compound  space group  system  method  remark  result
face-centered cubic Ru  -  -0.5% isotropic strain within the (111) plane  GFN1-xTB (tight binding)  -  energy difference ΔE with respect to the unstrained lattice 0.859 meV/atom; mean in-plane stress σ∥ (positive = tensile) -2.742 GPa
orthorhombic tridymite (SiO2)  C2221, orthorhombic  +2.4% isotropic strain within the (010) plane  r2SCAN  -  energy difference ΔE with respect to the unstrained lattice 1.091 meV/atom; mean in-plane stress σ∥ (positive = tensile) 0.733 GPa
Ca2Ti2As2OCl2  I4/mmm, tetragonal  +1.5% biaxial (001) strain at constant perpendicular cell length  PET-OMat-S (machine-learned potential)  -  energy difference ΔE with respect to the unstrained lattice 5.502 meV/atom; mean in-plane stress σ∥ (positive = tensile) 2.893 GPa
BiNiO3  R3c  -1% uniaxial strain along [0001]  r2SCAN  -  energy difference ΔE with respect to the unstrained lattice 0.639 meV/atom; uniaxial tensile stress (negative in compression) -1.545 GPa
Hg7Se5Te2  R3m  -0.75% biaxial strain in the (0001) plane  PET-OMAD-S+D3(BJ) (machine-learned potential)  -  energy difference ΔE with respect to the unstrained lattice 0.777 meV/atom; mean in-plane stress σ∥ (positive = tensile) -0.564 GPa
Ti5Al  Cmmm, orthorhombic  +1.6% isotropic strain within the (001) plane  EAM (force field)  -  energy difference ΔE with respect to the unstrained lattice 3.447 meV/atom; mean in-plane stress σ∥ (positive = tensile) 1.910 GPa
Sn3Ge12Si  R3m, rhombohedral  +0.8% isotropic strain within the (0001) plane  PBEsol  -  energy difference ΔE with respect to the unstrained lattice 1.373 meV/atom; mean in-plane stress σ∥ (positive = tensile) 1.084 GPa
Zr2PbP  P63/mmc, hexagonal  -0.5% isotropic strain within the (10-10) plane  PET-MAD-S 1.6 (machine-learned potential)  -  energy difference ΔE with respect to the unstrained lattice 0.561 meV/atom; mean in-plane stress σ∥ (positive = tensile) -0.779 GPa
Cu4Ag2PdIn3Sn2  Pm, monoclinic  uniaxial [001] strain of +3%  r2SCAN  doubtful  energy difference ΔE with respect to the unstrained lattice 2.645 meV/atom
Mn2FeCoNi2  P3m1  +1.5% shear strain between [11-20] and [1-100]  SevenNet-l3i5 (machine-learned potential)  -  energy difference ΔE with respect to the unstrained lattice 0.846 meV/atom; tangential stress 1.560 GPa
gray As  R-3m  -1% uniaxial strain along [1-100]  rVV10  -  energy difference ΔE with respect to the unstrained lattice 0.643 meV/atom; uniaxial tensile stress (negative in compression) -0.824 GPa
η-AuSn4  Ccce  +1.2% uniaxial strain along [100]  r2SCAN  doubtful  energy difference ΔE with respect to the unstrained lattice 0.930 meV/atom
FeNi6Ge  P4/mmm, tetragonal  uniaxial [001] strain of +1.6%  PBEsol  -  energy difference ΔE with respect to the unstrained lattice 1.415 meV/atom; uniaxial tensile stress (negative in compression) 2.742 GPa
SnMg2F6  P-62m  +0.5% uniaxial strain along [0001]  PBEsol  -  energy difference ΔE with respect to the unstrained lattice 0.012 meV/atom; uniaxial tensile stress (negative in compression) 0.408 GPa
Hg3Zn2S5  R3m, rhombohedral  +1% isotropic strain within the (11-20) plane  PBEsol  -  energy difference ΔE with respect to the unstrained lattice 1.400 meV/atom; mean in-plane stress σ∥ (positive = tensile) 1.049 GPa
wolframite-type MgWO4  P2/c  +0.5% biaxial strain in the (001) plane  r2SCAN  -  energy difference ΔE with respect to the unstrained lattice 0.340 meV/atom; mean in-plane stress σ∥ (positive = tensile) 1.326 GPa